First-principles data

Q: What does rev-vdW-DF2 give for the reaction CH3OH* → CH2OH* + H* on Si/Ti-terminated Ti5Si3(0001) (remark: the program warned about an electronic state)?
A: The C–H distance in the transition state, breaking bond is 1.46 angstrom, the absolute value of the transition-state imaginary frequency, frozen slab is 925 cm-1, the net Bader charge of the adsorbate at the transition state is -0.46 e and the ZPE correction to the forward barrier is -0.17 eV.

Q: What does ωB97M-V//ωB97X-D3(BJ) give for gas-phase ligand exchange between RuH3Cl and SiH4 to form RuH4 and SiH3Cl (remark: not checked against measurements; a species has a lower, rearranged form; a species is a high-lying singlet, not what would really form)?
A: The ΔHr(T = 298 K) is -17.1 kJ mol⁻¹, the ΔG of reaction at 100 °C and 1 bar is -16.6 kJ mol⁻¹, the ΔG of reaction at 200 °C and 1 bar is -16.3 kJ mol⁻¹, the ΔG of reaction at 300 °C and 1 bar is -16.1 kJ mol⁻¹ and the ΔG of reaction at 400 °C and 1 bar is -15.8 kJ mol⁻¹.

Q: What does r²SCAN+rVV10 give for Si(OEt)4 adsorbed on W(110), with half a layer of O in threefold hollows (2×1) (coverage 0.88 per nm², intact)?
A: The distortion energy of the surface on adsorption is 0.16 eV, the deformation energy of the adsorbate is 0.40 eV, the interaction energy of adsorbate and substrate frozen in their adsorbed geometries is -2.08 eV and the non-local van der Waals contribution to the adsorption energy is -1.10 eV.

Q: What does DD-r²SCAN give for the Li–F complex (Li_{Zn}–F_{i}) in InGaZnO4 [P2/m] (ordered cations, spin moment of 1 μB in the -1 charge state and 0 μB in the -2 charge state) (remark: the pair isn't bound at some charges; such values missed their lab check)?
A: The Eem for electron capture at q = -1 (vertical, if radiative) is 0.32 eV, the vertical defect-to-conduction-band transition energy, initial charge -2 is 3.18 eV, the Eem for hole capture at q = -2 (vertical, if radiative) is 0.90 eV and the vertical hole photoionization energy of the defect in charge state -1 is 3.76 eV.

Q: What does DFT-r2SCAN give for N on Si's site at the perfect 60° dislocation in Si [Fd-3m] (Burgers vector 1/2⟨110⟩, line along ⟨110⟩, glide plane (111), core structure: glide set, with a 5/7 ring and its core atoms paired along the line, one defect per 15.4 Å of line) (remark: not checked against measurements)?
A: The ε(+1/0) − E_VBM in the bulk is 0.14 eV and the ε(0/-1) − E_VBM in the bulk is 0.68 eV.

Q: What does DFT-r2SCAN give for P-4m2 InAlP2 doped with 1.4×10²¹ cm⁻³ Sn (12.5% of the Al sites) (neutral dopants arranged periodically in an ordered alloy, fixed undoped r2SCAN cell, without spin-orbit interaction) (remark: not checked against measurements; its carriers are neither clearly free nor bound)?
A: The theoretical mean energy of the majority-spin Sn s level in the gap relative to the VBM is 1.84 eV, the theoretical lower band edge of the majority-spin Sn s defect band within the gap, above EV is 1.63 eV, the theoretical upper edge of the majority-spin Sn s in-gap level relative to the VBM is 1.98 eV, the occupation of the in-gap Sn s level in the majority-spin channel is 92 % and the Sn site projection of the spin-majority Sn s-derived gap state is 29 %.

Task: estimate the RPBE ΔSCF on r²SCAN+rVV10 geometries result for a surface Ti atom (bonded to 8 Si, and to F of the adsorbate; 0.2 Å above the adsorbate-free surface's top heavy atom) beside reacted CF (split into C (on Si and Ti) and F (on Ti)) on clean C54-TiSi2(001) (adsorbed at an areal density of 0.64/nm²) (remark: its lab check passed, but had no case like this; the thin slab distorts; the surface is metastable, as it has a lower form; other products may be lower).
Answer: Ti 2p3/2 BE shift from the substrate signal 1.06 eV

Task: estimate the PBE0-D3(BJ)/SMD//B3LYP-D4 result for the aqueous cleavage of the Si-N bond of Si(NHSiH3)(OH)2-NHSiH3 (a cluster model of silicon nitride) by the HO2⁻ anion with its O-O bond intact (3 additional explicit H₂O, etchant at 1 mol L⁻¹, associative reaction path) (remark: this method missed its lab check; ωB97M-V's Si-N barriers are far below those from measured etch rates).
Answer: Gibbs free energy of activation ΔG‡ at 25 °C for the greatest climb from the reactants or any previously reached minimum 61.2 kJ mol⁻¹ and log10(k_Eyring/s⁻¹) per bond at 25 °C with 1 mol/L etchant 2.1